When a surface Zr atom (bonded to 6 O, and to N of the adsorbate; 1.2 Å below the adsorbate-free surface's top heavy atom) beside the adsorbed product of the step O-Zr(C5H5)(NMe2)2* + O3 → O-Zr(C5H5)(NMe2)(NMeCH2-OOOH)* (earlier: ZrCp(NMe2)3 binds at O-H and loses NMe2 as HNMe2) on hydroxylated (-111) surface of monoclinic ZrO2 with 4.5 bridging OH groups per nm² (coverage 0.75 × 10¹⁴ cm⁻²) is calculated with HSE06 ΔSCF on r2SCAN+rVV10 geometries (remark: its lab check passed, but had no case like this; its calibration, in a metal, may not carry over; the product may have lower forms; less sure for a transition metal in a compound), the Zr 3d5/2 core ionization energy (relative to the vacuum level of the surface with no adsorbate, calibrated using one experimental peak) is 186.33 eV.